[r2SCAN] In2PSb(11-20) (R-3m), 6.0 Å thick film (remark: doubtful: it includes the strain energy of another functional's geometry): specific surface energy = 0.60 J m⁻²